Simulation summary

ScHfIr₂ in P4/mmm, tetragonal, (110) slab, 11.0 Å thick; vdW-DF-cx; workfunction: 4.33 eV
YGaAlN₃ in Imm2, orthorhombic; SevenNet-l3i5+D3(BJ) (machine-learned potential); V/N: 13.2 A^3/atom
LaCu2O4 in I41/a; HSE06; maximum site-projected spin moment: 0.459 Bohr magnetons
Ni2GeO4 in Fd-3m, Cl substituting for O, 1 in 32; PBEsol+U; computed largest energy gap near the Fermi level: 1.286 eV; computed occupied-unoccupied gap: 0.000 eV